| compound | space group | system | theory | remark | result |
|---|---|---|---|---|---|
| alpha-quartz silica | P3221, no. 154 | S_O-Sn_Si pair, net spin moment: 0 μB for charge +2, 1 μB for charge +1, metastable defect configuration for charge +2 | DD-r2SCAN | it has rearranged away from the named sites; one charge is never the lowest (negative U); a lower electronic state was found; such values missed their lab check | vertical emission energy for radiative electron capture at charge state +2 4.65 eV; Franck-Condon photoionization energy for hole release from charge +2 5.93 eV |
| monoclinic HfO2 | P21/c | C on O's site next to Si on Hf's site, on the O site with 4 Hf neighbours at a mean 2.20 Å, net spin 1 μB at charge -1 and 0 μB at charge -2 | DFT-HSE06 | one charge is never the lowest (negative U); the host also self-traps holes; such energies were too low in their lab check | vertical emission energy for radiative hole capture at charge state -2 2.30 eV; Franck-Condon photoionization energy for hole release from charge -1 4.46 eV |
| monoclinic gallium oxide | - | Rh_Ga defect, gallium site having 6 oxygen neighbours, mean distance 2.00 Å, excess of spin-up over spin-down worth 1 μB at charge +1 and 0 μB at charge 0 | DD-r2SCAN | the host also self-traps holes; such values missed their lab check | vertical emission energy for radiative hole capture at charge state 0 1.29 eV; Franck-Condon photoionization energy for hole release from charge +1 2.89 eV |
| zinc-blende SiGe | F-43m | B on Ge's site next to a vacancy of Ge, an ordered alloy, net spin 1 μB at charge 0 and 0 μB at charge -1 | HISS | the same atoms are lower as another defect; the spin is unsure; a lower electronic state was found; such values missed their lab check | vertical emission energy for radiative electron capture at charge state 0 0.34 eV; vertical photoionisation energy for electron release from charge state -1 0.96 eV; vertical emission energy for radiative hole capture at charge state -1 0.40 eV; Franck-Condon photoionization energy for hole release from charge 0 1.01 eV |
| c-silicon | - | Ga_Si-Se_Si pair, overall spin moment 0 μB when the defect charge is +1, 1 μB when it is 0 | DFT-r2SCAN | depends on the cell's size; such energies were too low in their lab check | vertical emission energy for radiative electron capture at charge state +1 0.12 eV; vertical photoionisation energy for electron release from charge state 0 0.18 eV; vertical emission energy for radiative hole capture at charge state 0 0.59 eV; Franck-Condon photoionization energy for hole release from charge +1 0.65 eV |
| ordered Hf0.5Zr0.5O2 | Pc, no. 7 | N_i defect, overall spin moment 1 μB when the defect charge is -2, 0 μB when it is -3 | HISS | one charge is never the lowest (negative U); the same atoms are lower as another defect; such values missed their lab check | vertical emission energy for radiative electron capture at charge state -2 1.32 eV; vertical photoionisation energy for electron release from charge state -3 4.71 eV |
| cubic indium oxide | - | Re_In defect, 6-coordinate In site, mean In–O bond length 2.18 Å, spin-only moments 2 μB (charge +2) and 3 μB (charge +1), charge +2 in a higher-lying local minimum | DD-r2SCAN | such values missed their lab check | vertical emission energy for radiative electron capture at charge state +2 0.41 eV; vertical photoionisation energy for electron release from charge state +1 2.37 eV |
| wurtzite gallium nitride | P63mc, no. 186 | B_Ga-Fe_Ga pair, overall spin moment 5 μB when the defect charge is 0, 4 μB when it is -1 | DD-r2SCAN | such values missed their lab check | vertical emission energy for radiative electron capture at charge state 0 0.21 eV; vertical photoionisation energy for electron release from charge state -1 1.35 eV; vertical emission energy for radiative hole capture at charge state -1 2.34 eV; Franck-Condon photoionization energy for hole release from charge 0 3.48 eV |
| tetragonal SrTiO3 | I4/mcm | Tc on Ti's site, net spin 2 μB at charge +1 and 3 μB at charge 0 | DFT-r2SCAN | depends on the cell's size; may include a distortion of the host itself; such energies were too low in their lab check | vertical emission energy for radiative electron capture at charge state +1 0.35 eV; vertical photoionisation energy for electron release from charge state 0 1.92 eV; vertical emission energy for radiative hole capture at charge state 0 0.38 eV; Franck-Condon photoionization energy for hole release from charge +1 1.95 eV |
| cubic Y2O3 | Ia-3 | Si on Y's site, on the Y site with 6 O neighbours at a mean 2.28 Å, net spin 0 μB at charge -1 and 1 μB at charge -2, in a metastable form at charge -1 | DFT-HSE06 | it has rearranged away from the named sites; the host also self-traps holes; such energies were too low in their lab check | vertical emission energy for radiative hole capture at charge state -2 3.76 eV |
| rocksalt magnesium oxide | - | Tc_Mg defect, overall spin moment 3 μB when the defect charge is +2, 2 μB when it is +1 | DFT-HSE06 | such energies were too low in their lab check | vertical emission energy for radiative electron capture at charge state +2 2.43 eV; vertical photoionisation energy for electron release from charge state +1 4.79 eV; vertical emission energy for radiative hole capture at charge state +1 1.75 eV; Franck-Condon photoionization energy for hole release from charge +2 4.11 eV |
| wurtzite AlN | P63mc | Hf on Al's site next to a vacancy of N, net spin 1 μB at charge +1 and 2 μB at charge 0 | DFT-HSE06 | such energies were too low in their lab check | vertical emission energy for radiative electron capture at charge state +1 1.52 eV; vertical photoionisation energy for electron release from charge state 0 2.98 eV; vertical emission energy for radiative hole capture at charge state 0 2.61 eV; Franck-Condon photoionization energy for hole release from charge +1 4.08 eV |
| hexagonal germanium dioxide | - | Al_Ge defect, net spin moment: 2 μB for charge +1, 1 μB for charge 0, metastable defect configuration for charge 0 | DFT-HSE06 | such energies were too low in their lab check | vertical emission energy for radiative electron capture at charge state +1 3.69 eV; Franck-Condon photoionization energy for hole release from charge +1 1.89 eV |
| diamond (carbon) | - | Na_C defect, net spin moment: 0 μB for charge +1, 1 μB for charge 0, metastable defect configuration for charge 0 | DD-r2SCAN | the spin is unsure; may be a broken-symmetry spin state; such values missed their lab check | vertical emission energy for radiative electron capture at charge state +1 3.50 eV; vertical photoionisation energy for electron release from charge state 0 3.97 eV; vertical emission energy for radiative hole capture at charge state 0 1.61 eV; Franck-Condon photoionization energy for hole release from charge +1 2.09 eV |
| diamond-cubic germanium | Fd-3m, no. 227 | Ga_Ge-In_Ge pair, overall spin moment 1 μB when the defect charge is -1, 0 μB when it is -2 | DFT-r2SCAN | a lower electronic state was found; the pair isn't bound at some charges; such energies were too low in their lab check | vertical emission energy for radiative electron capture at charge state -1 0.06 eV; Franck-Condon photoionization energy for hole release from charge -1 0.39 eV |
| rutile (titanium dioxide) | - | Os_Ti defect, overall spin moment 2 μB when the defect charge is 0, 1 μB when it is -1 | DFT-r2SCAN | depends on the cell's size; the host also self-traps holes; such energies were too low in their lab check | vertical emission energy for radiative hole capture at charge state -1 1.49 eV |
| 3C-gallium phosphide | - | Ir_Ga defect, net spin moment: 0 μB for charge 0, 1 μB for charge -1, metastable defect configuration for charge -1 | DD-r2SCAN | the spin is unsure; a lower electronic state was found; such values missed their lab check | vertical emission energy for radiative electron capture at charge state 0 0.93 eV; vertical photoionisation energy for electron release from charge state -1 1.35 eV; vertical emission energy for radiative hole capture at charge state -1 1.01 eV; Franck-Condon photoionization energy for hole release from charge 0 1.42 eV |
| beta-silicon nitride | - | Al_Si-Si_N pair, 3-coordinate N site, mean N–Si bond length 1.73 Å, spin-only moments 1 μB (charge +3) and 0 μB (charge +2), charge +3 in a higher-lying local minimum | DD-r2SCAN | it has rearranged away from the named sites; one charge is never the lowest (negative U); such values missed their lab check | vertical emission energy for radiative electron capture at charge state +3 5.40 eV; Franck-Condon photoionization energy for hole release from charge +3 1.56 eV |
| hexagonal La2O3 | P-3m1 | C on La's site, net spin 1 μB at charge -4 and 0 μB at charge -5 | HISS | the same atoms are lower as another defect; an unsure charge correction; the host also self-traps holes; such values missed their lab check | vertical emission energy for radiative hole capture at charge state -5 3.95 eV |
| 4H-silicon carbide | - | Cl_C-F_i pair, C(h) site, total magnetization 1 μ_B (q = +1) and 0 μ_B (q = 0) | DFT-HSE06 | such energies were too low in their lab check | vertical emission energy for radiative electron capture at charge state +1 0.35 eV; vertical photoionisation energy for electron release from charge state 0 1.04 eV; vertical emission energy for radiative hole capture at charge state 0 2.10 eV; Franck-Condon photoionization energy for hole release from charge +1 2.79 eV |
| monoclinic ZrO2 | P21/c | Ag on Zr's site, net spin 0 μB at charge +1 and 1 μB at charge 0 | DFT-HSE06 | the same atoms are lower as another defect; the spin is unsure; one charge is never the lowest (negative U); such energies were too low in their lab check | vertical emission energy for radiative electron capture at charge state +1 2.29 eV |
| theta-alumina | - | Mg_Al defect, aluminum site having 6 oxygen neighbours, mean distance 1.93 Å, excess of spin-up over spin-down worth 1 μB at charge 0 and 0 μB at charge -1 | HISS | such values missed their lab check | vertical emission energy for radiative electron capture at charge state 0 5.05 eV; Franck-Condon photoionization energy for hole release from charge 0 2.79 eV |
| HfSiO4 | I41/amd | Fe on Hf's site, net spin 7 μB at charge +1 and 6 μB at charge 0, in a metastable form at charge +1 | HISS | the spin is unsure; such values missed their lab check | vertical emission energy for radiative electron capture at charge state +1 5.87 eV; Franck-Condon photoionization energy for hole release from charge +1 2.34 eV |
| zircon (ZrSiO4) | - | La_Zr defect, overall spin moment 2 μB when the defect charge is +1, 1 μB when it is 0 | DFT-r2SCAN | less sure for a partly filled level; one charge would lose its carrier to a band; depends on the cell's size; such energies were too low in their lab check | vertical emission energy for radiative electron capture at charge state +1 5.03 eV; Franck-Condon photoionization energy for hole release from charge +1 0.20 eV |